DFT results

At the PBEsol level, a (100)-oriented surface of tetragonal Au$_{2}$GaLa$_{2}$ [P4/mbm] (3.9 Å thin film) shows a surface energy per unit area of 1.13 J m⁻². At the PET-OMat-S (machine-learned potential) level, a (010)-oriented surface of orthorhombic FeNbP [Pnma] (7.1 Å thin film) shows a surface energy per unit area of 2.56 J m⁻². According to HISS, a (010)-oriented surface of monoclinic K$_{2}$O$_{5}$S$_{2}$ [P2$_{1}$/m] (9.2 Å thin film) (remark: doubtful: it includes the strain energy of another functional's geometry) has a surface energy per unit area of 0.28 J m⁻². According to r2SCAN, a (001)-oriented surface of monoclinic NiO$_{4}$V [C2/m] (12.0 Å thin film) has a surface energy per unit area of 0.45 J m⁻².